Compound, Case, Method, Remark, "Zn 2p3/2 BE (vs. E_vac of the adsorbate-free surface, one-point calibration to experiment) [eV]"
"InGaZnO4 (amorphous, 6.9 surface OH per nm²)", "surface Zn atom (bonded to 3 O, and to F of the adsorbate; 1.2 Å below the adsorbate-free surface's top heavy atom) beside reacted MoF6 (turned into F6MoO (with O from the slab, on In and Zn)), θ = 0.86 nm⁻²", r2SCAN ΔSCF on r2SCAN+rVV10 geometries, "its lab check passed, but had no case like this; one small patch, and a learned potential made the glass; the surface is metastable, as it has a lower form; its calibration, in a metal, may not carry over; other products may be lower", 1026.98